Computed values

1. amorphous InGaZnO4 of low density (5.53 g/cm³), O atom (bonded to 2 In and 1 Ga; to 2 In and 2 Ga without the defect; 3.17 Å from the defect) at interstitial H (charge -1; as H on metal; nearest metals Ga at 1.5 Å, Ga at 2.7 Å, Ga at 2.8 Å, Ga at 3.2 Å and Zn at 3.3 Å): LAK on r2SCAN geometries (remark: such values missed their lab check; a learned potential made the glass; usually not the lowest form at this charge; includes a lasting rearrangement of the glass) ¹⁷O quadrupolar coupling constant C_Q 4.05 MHz
2. non-crystalline In-Ga oxide of metal composition In:Ga = 1:2, O atom (bonded to 2 In and 1 Ga; 2.66 Å from the defect) at interstitial H (charge -1; as H on metal; nearest metals Ga at 1.6 Å, In at 1.9 Å, Ga at 2.9 Å, Ga at 3.3 Å and In at 3.6 Å): HSE06 on r2SCAN geometries (remark: such values missed their lab check; a learned potential made the glass; usually not the lowest form at this charge) ¹⁷O quadrupolar coupling constant C_Q 3.70 MHz